Q: What does DFT-r2SCAN give for CaCuP (P63/mmc)?
A: The volume is 18 Å³/atom.

Q: What does DFT-r2SCAN give for CuZn2Mn3O8 (P-1)?
A: The density is 5.56 g/cm³, the energy above competing phases is 33 meV/atom and the cohesive energy is 4.56 eV/atom.

Q: What does r²SCAN+U give for LaMoO3 (R-3c)?
A: The formation energy is -2.9 eV/atom.

Q: What does DFT-r2SCAN give for ThFe3Al2 (P6/mmm)?
A: The density is 7.64 g/cm³, the cohesive energy is 4.72 eV/atom and the states at Fermi level is 0.678 per eV per atom.

Task: estimate the DFT-r2SCAN result for RbCu3S3 (Pm-3n).
Answer: formation energy -0.6 eV/atom

Task: estimate the DFT-r2SCAN result for RbPaF6 (Cmme).
Answer: density 4.96 g/cm³, energy above competing phases -37 meV/atom and cohesive energy 5.45 eV/atom

Task: estimate the DFT-PBE result for CaMgNi6C2 (Fm-3m).
Answer: largest atomic moment 0.06 μB, magnetisation 0.04 T, size of the spin polarisation at Fermi level 34 % and lead of parallel spins over the best other order 0.0 meV per magnetic atom

Task: estimate the r²SCAN+rVV10 result for VBO4 (I-4).
Answer: formation energy -2.5 eV/atom

Task: estimate the r²SCAN+rVV10 result for lithium hydroxide (Ama2).
Answer: density 1.75 g/cm³, energy above competing phases -73 meV/atom and cohesive energy 3.94 eV/atom
In experiments on LiOH (P4/nmm), the density is 1430 kg/m³ and the cohesive energy is 1111.1 kJ/mol (298.15 K, atomisation enthalpy at 298 K).

Task: estimate the DFT-r2SCAN result for ZnBe3O4 (Pmn21).
Answer: magnetic moment 0.0 μB/atom

Task: estimate the r²SCAN+U result for VP2O7 (P21).
Answer: formation energy -2.4 eV/atom

Q: What does DFT-HSE06 give for cadmium bromide (Pnnm)?
A: The computed band gap is 3.1 eV.
Experimentally, CdBr2 (R-3m) has a band gap of 4.5 eV.

Q: What does DFT-r2SCAN give for NaMgBi (F-43m)?
A: The density is 4.79 g/cm³, the energy above competing phases is 72 meV/atom and the cohesive energy is 2.15 eV/atom.

Task: estimate the DFT-r2SCAN result for Ti3VC2N2 (I4/mmm).
Answer: volume 9 Å³/atom

Task: estimate the DFT-PBE result for Ca3La2Tl3 (P63/mcm).
Answer: formation energy -0.3 eV/atom

Task: estimate the DFT-r2SCAN result for ZrSe2S (Pnma).
Answer: volume 24 Å³/atom

Q: What does DFT-r2SCAN give for Sr5Cr4O9 (I-4m2)?
A: The formation energy is -2.5 eV/atom.

Task: estimate the DFT-HSE06 result for rubidium tribromide (I4/mcm).
Answer: computed band gap 3.0 eV

Task: estimate the DFT-r2SCAN result for Mn2(CN2)S (P-6m2).
Answer: magnetic moment 0.0 μB/atom

Task: estimate the DFT-r2SCAN result for VNi2Ru (P4/mmm).
Answer: formation energy -0.2 eV/atom

Q: What does DFT-r2SCAN give for Th2Ti2Fe15 (R-3m)?
A: The magnetic moment is 1.7 μB/atom.

Task: estimate the DFT-r2SCAN result for ScZnGa2 (P4/mmm).
Answer: formation energy -0.5 eV/atom

Q: What does DFT-r2SCAN give for KNb2O5 (P21/m)?
A: The formation energy is -2.7 eV/atom.

Task: estimate the PBEsol+DMFT at 600 K, paramagnetic result for NaMn3O4 (C2/m).
Answer: largest instantaneous local moment along one axis by DMFT 4.74 μB, paramagnet's largest lasting local moment along one axis by DMFT 4.7 μB and paramagnet's gap by DMFT 0.0 eV

Q: What does HSEsol give for Ba4As3 (I-43d)?
A: The computed band gap is 0.0 eV.

Task: estimate the DFT-PBE result for Sc3GeO (Pm-3m).
Answer: magnetic moment 0.0 μB/atom

Task: estimate the PBE0 result for CsPbBiF6 (P3m1).
Answer: computed least direct gap 6.28 eV and density 6.26 g/cm³

Q: What does DFT-PBE give for Ti4Ta3Os7 (P4/mmm)?
A: The formation energy is -0.5 eV/atom.

Task: estimate the r²SCAN+U result for LiGa2SbO6 (P1).
Answer: density 5.51 g/cm³ and energy above competing phases 68 meV/atom

Q: What does DFT-r2SCAN give for Ti3MnC3N (Pm-3m)?
A: The density is 5.33 g/cm³, the energy above competing phases is 99 meV/atom, the cohesive energy is 6.54 eV/atom and the states at Fermi level is 0.25 per eV per atom.

Q: What does r²SCANh give for Ba2CaPoO6 (Fm-3m)?
A: The formation energy is -2.4 eV/atom.

Q: What does r²SCAN+U give for Li3NiMn2O6 (C2)?
A: The largest atomic moment is 3.35 μB, the magnetisation is 0.00 T and the lead of parallel spins over the best other order is -10 meV per magnetic atom.